Simulation summary

LAK run on an O vacancy in a stack of amorphous HfO2 between TiN(001) electrodes with 5.2 more O per nm², 8.0 Å from the electrode's outer plane at interface 2, in the amorphous HfO2, at a site bonded to 4 Hf, 8.6×10¹³ per cm² (remark: one site in one model; only metastable here; includes a wider rearrangement of the stack; not checked against measurements) finished: formation energy with the electron reservoir at the electrode Fermi level and O2 molecules as the atomic reservoir = 5.01 eV, ΔE_scav for this O taking an inner N site of the electrode, with the N displaced towards or into the interface, negative if favorable = 5.64 eV, ΔE for O transfer from this site to the nearest interface (negative = exothermic) = 3.40 eV